| formula | method | result |
|---|---|---|
| atomic oxygen on an Os monolayer on Pd/Os(0001) at a strain of +4% | the mean of r2SCAN and BEEF-vdW | O adsorption energy at 1/4 ML -3.37 eV; change in work function at 1/4 ML -0.18 eV; energy of swapping the top two layers under oxygen -0.29 eV/atom |
| O_ads on Pd(111) covered with one monolayer of Ir (strain = +0.5%) | HSE06 (our DFT code, free layers: 3, k points: 12, layers: 7, spin orbit: False) | O adsorption energy at 1/4 ML -2.57 eV; change in work function at 1/4 ML 0.30 eV |
| O/Rh(111) (ε = +1%) | RPA (GPAW, free layers: 2, layers: 4) | O adsorption energy at 1/4 ML -1.91 eV; O adsorption energy from 1/4 to 1/2 ML -1.56 eV |
| O_ads on Ru(0001) covered with one monolayer of Ag (strain = +3.3%) | the mean of r2SCAN and BEEF-vdW | O adsorption energy at 1/4 ML -0.25 eV; energy of swapping the top two layers under oxygen -0.12 eV/atom |
| O/Pd(111) (ε = +1.5%) | RPA (VASP, free layers: 3, k points: 12, layers: 6) | O adsorption energy at 1/4 ML -1.30 eV; O adsorption energy from 1/4 to 1/2 ML -0.81 eV |
| O/Tc(0001) (ε = +1%) | r2SCAN (VASP, free layers: 2, k points: 12, layers: 4) | O adsorption energy at 1/4 ML -3.85 eV; O adsorption energy from 1/4 to 1/2 ML -3.60 eV |
| atomic oxygen on a Re monolayer on Os/Re(0001) at a strain of -1% | BEEF-vdW (VASP, free layers: 2, k points: 12, layers: 4, spin orbit: False) | O adsorption energy at 1/4 ML -3.41 eV; upright O vibration at 1/4 ML 532 cm⁻¹ |
| oxygen on a monolayer of Zn on Zn on Cu(111) at +2.7% strain | r2SCAN (our DFT code, four layers) | O adsorption energy at 1/4 ML -1.68 eV; O adsorption energy from 1/4 to 1/2 ML -1.49 eV |
| O_ads on Os(0001) covered with one monolayer of Tc | r2SCAN (VASP, free layers: 2, k points: 12, layers: 6, spin orbit: False) | O adsorption energy at 1/4 ML -3.92 eV; upright O vibration at 1/4 ML 523 cm⁻¹ |
| O adsorbed on the Pd/Cu/Pd(111) sandwich structure | the mean of r2SCAN and BEEF-vdW | O adsorption energy at 1/4 ML -0.99 eV; O adsorption energy from 1/4 to 1/2 ML -0.46 eV; O adsorption energy from 1/2 to 1 ML 0.81 eV; change in work function at 1/4 ML 0.47 eV; upright O vibration at 1/4 ML 437 cm⁻¹; energy of swapping the top two layers under oxygen -0.13 eV/atom |
| atomic oxygen on a Cu monolayer on Rh/Cu(111) at a strain of +2.7% | HSE06 (VASP, free layers: 2, layers: 4) | O adsorption energy at 1/4 ML -1.52 eV; O adsorption energy from 1/4 to 1/2 ML -0.02 eV; change in work function at 1/4 ML 1.4 eV |
| O/W(110) (ε = -3%) | RPA (VASP) | O adsorption energy at 1/4 ML -4.18 eV |